- Na₂LiTeF (space group P4/mmm, No. 123): PBEsol (remark: doubtful: the cell and its end members may not have kept one structure) excess enthalpy over a mechanical mixture of Pm3̄m Na₃TeF and Pm3̄m Li₃TeF 40.22 meV per atom
- NaLi₂TeF (space group P4/mmm, No. 123): r2SCAN excess enthalpy over a mechanical mixture of Pm3̄m Na₃TeF and Pm3̄m Li₃TeF 43.45 meV per atom